{"compound": "K3Cu3As2", "space_group": "R-3m", "system": "-3% biaxial strain in the (0001) plane", "method": "DFT (r2SCAN)", "ε_zz (z normal to the (0001) plane) [%]": 2.255}
{"compound": "Ba₂ZrTiO₆", "space_group": "P4mm, No. 99", "method": "r²SCAN+rVV10", "remark": "doubtful: it includes the strain energy of another functional's geometry", "ΔE (vs. Fm3̄m phase) [meV/atom]": 2.65}